First-principles data

We ran GGA-PBEsol on Ba₂ZrSnS₆ [Pmn2₁, orthorhombic] (remark: doubtful) and found that its directional harmonic mean hole mass ⟨1/m_h*⟩⁻¹ is 0.908 m₀.
We ran DFT-LDA on C₅H₉Br₄Hg₂NO₂ [P1, triclinic] (cell parameters taken from C₅H₉Cl₄Hg₂NO₂) and found that its directional harmonic mean hole mass ⟨1/m_h*⟩⁻¹ is 1.380 m₀.
We ran HSE06 hybrid DFT on HAlSeO₅ [C2/c, monoclinic] (cell parameters taken from HAlSO₅) (remark: doubtful) and found that its directional harmonic mean hole mass ⟨1/m_h*⟩⁻¹ is 2.825 m₀.
When K₄HF₃ [Pm3̄m, cubic] is calculated with GGA-PBEsol, the directional harmonic mean hole mass ⟨1/m_h*⟩⁻¹ is 1.204 m₀, the Hill-averaged shear modulus G_H is 16.45 GPa, the polycrystalline Young's modulus (Hill) is 41.32 GPa, the c11 is 59.93 GPa and the c12 is 12.36 GPa.
We ran r2SCAN meta-GGA on Pb₃Cd₂S₃Te₂ [R3m, rhombohedral] (+3% uniaxial deformation along [11̄00]) and found that its directional harmonic mean hole mass ⟨1/m_h*⟩⁻¹ is 0.494 m₀, its E_strain is 1.973 meV per atom and its uniaxial tensile stress (negative in compression) is 0.483 GPa.
We ran r2SCAN+D3(BJ) on C₁₀H₁₀I₄N₂Pt [C2/m, monoclinic] (remark: doubtful) and found that its directional harmonic mean hole mass ⟨1/m_h*⟩⁻¹ is 1.566 m₀.
When C18H8S4 [P21/c] is calculated with rVV10, the directional harmonic mean hole mass ⟨1/m_h*⟩⁻¹ is 1.316 m₀.
When ScInN₂ [Cm, monoclinic] is calculated with DFT-LDA (remark: doubtful), the directional harmonic mean hole mass ⟨1/m_h*⟩⁻¹ is 0.507 m₀.
We ran GAM on NaIn₂GaI₄ [P2/m, monoclinic] (remark: doubtful) and found that its directional harmonic mean hole mass ⟨1/m_h*⟩⁻¹ is 0.389 m₀.
We ran PBEsol+D3(BJ) on InTe [C2/m] and found that its directional harmonic mean hole mass ⟨1/m_h*⟩⁻¹ is 0.258 m₀. In experiments on InTe (tetragonal, I4/mcm), the hole mass is 0.26 m_e.
When K₂SF₂Cl₄ [I4/mmm, tetragonal] is calculated with GGA-PBEsol (remark: doubtful), the directional harmonic mean hole mass ⟨1/m_h*⟩⁻¹ is 1.524 m₀.
When C₄H₆N₂S₂Sn [Pmmn, orthorhombic] (at a pressure of 3 GPa) is calculated with rVV10, the directional harmonic mean hole mass ⟨1/m_h*⟩⁻¹ is 2.335 m₀.
When NaNbS₂ [P6̄m2, hexagonal] ((0001) biaxial strain, ε = -2%) is calculated with DFT-LDA, the directional harmonic mean hole mass ⟨1/m_h*⟩⁻¹ is 0.686 m₀.
We ran r2SCAN+rVV10 on Ba₃ZrTi₂O₉ [Amm2, orthorhombic] (at a pressure of 12 GPa) (remark: doubtful) and found that its directional harmonic mean hole mass ⟨1/m_h*⟩⁻¹ is 1.351 m₀.
We ran r2SCAN meta-GGA on Zn₃InAlSe₆ [R3, rhombohedral] and found that its directional harmonic mean hole mass ⟨1/m_h*⟩⁻¹ is 0.520 m₀ and its median energy of optical excitations is 5.768 eV.
When Zr₃PtS₆Se₂ [P3m1, trigonal] is calculated with rev-vdW-DF2 (remark: doubtful: the gap is so narrow that the bands may be inverted), the directional harmonic mean hole mass ⟨1/m_h*⟩⁻¹ is 2.077 m₀.
We ran AM05 on Cs₂InSb [P2₁/m, monoclinic] (-1% uniaxial deformation along [010]) and found that its directional harmonic mean hole mass ⟨1/m_h*⟩⁻¹ is 0.930 m₀, its E_strain is 0.391 meV per atom and its uniaxial tensile stress (negative in compression) is -0.265 GPa.
When BaScAgSe₃ [P2₁/m, monoclinic] ((001) biaxial strain, ε = +0.8%) is calculated with GGA-PBEsol, the directional harmonic mean hole mass ⟨1/m_h*⟩⁻¹ is 0.425 m₀, the E_strain is 0.704 meV per atom and the avg. in-plane stress (+ = tension) is 0.617 GPa.
We ran r2SCAN+D3(BJ)-ATM on C₃H₇NO₂ [P1̄, triclinic] (at a pressure of 2 GPa) (remark: doubtful) and found that its directional harmonic mean hole mass ⟨1/m_h*⟩⁻¹ is 3.766 m₀.
When Nb2MoO8 [Cmm2] (at 5 GPa) is calculated with GGA-PBEsol, the directional harmonic mean hole mass ⟨1/m_h*⟩⁻¹ is 2.259 m₀.
When ZnN₂O₆ [Pa3̄, cubic] (-2.4% uniaxial deformation along [110]) is calculated with GGA-PBEsol, the directional harmonic mean hole mass ⟨1/m_h*⟩⁻¹ is 3.449 m₀, the E_strain is 1.089 meV per atom and the uniaxial tensile stress (negative in compression) is -0.961 GPa.
When CaSbAsO₆ [P312, trigonal] is calculated with r2SCAN meta-GGA, the directional harmonic mean hole mass ⟨1/m_h*⟩⁻¹ is 3.573 m₀.
We ran GGA-PBEsol on Hg₃ZrSe₂Br₆ [P2₁/c, monoclinic] and found that its directional harmonic mean hole mass ⟨1/m_h*⟩⁻¹ is 1.223 m₀.
We ran HSE06+D3(BJ) on C₁₂H₁₀CuN₁₂ [P1̄, triclinic] ((001) biaxial strain, ε_∥ = +1.5%, ε_⊥ = 0) and found that its directional harmonic mean hole mass ⟨1/m_h*⟩⁻¹ is 4.060 m₀ and its maximum atom-resolved spin moment is 0.749 Bohr magnetons.
We ran r2SCAN meta-GGA on CuAlTe₂ [Pmn2₁, orthorhombic] and found that its directional harmonic mean hole mass ⟨1/m_h*⟩⁻¹ is 0.428 m₀.
When AgAuGa2O4 [C2] is calculated with r2SCAN+D3(BJ), the directional harmonic mean hole mass ⟨1/m_h*⟩⁻¹ is 1.002 m₀.
We ran rev-vdW-DF2 on W₂MoTe₆ [P6̄m2, hexagonal] (remark: doubtful) and found that its directional harmonic mean hole mass ⟨1/m_h*⟩⁻¹ is 0.563 m₀.
When B₂SbAs [Cm, monoclinic] is calculated with GGA-PBEsol, the directional harmonic mean hole mass ⟨1/m_h*⟩⁻¹ is 0.297 m₀.
We ran PBEsol+D3(BJ) on Li12As2BiP [Imm2] (-3.6% uniaxial strain along [010]) (remark: doubtful) and found that its directional harmonic mean hole mass ⟨1/m_h*⟩⁻¹ is 0.416 m₀.
We ran r2SCAN meta-GGA on Cs₃MnO₄ [I4̄2m, tetragonal] (remark: doubtful) and found that its directional harmonic mean hole mass ⟨1/m_h*⟩⁻¹ is 3.566 m₀.
When MgPb₄SSe₄ [I4/m, tetragonal] ((001) biaxial strain, ε = +0.5%) is calculated with GGA-PBEsol, the directional harmonic mean hole mass ⟨1/m_h*⟩⁻¹ is 0.178 m₀, the E_strain is 0.510 meV per atom and the avg. in-plane stress (+ = tension) is 0.718 GPa.
We ran DFT-LDA on a two-dimensional (2D) nanosheet of SnS₂ (-2.4% equibiaxial in-plane strain) and found that its directional harmonic mean hole mass ⟨1/m_h*⟩⁻¹ is 0.418 m₀, its E_strain is 14.86 meV per atom and its avg. in-plane σ_2D (tension > 0) is -2.622 N/m.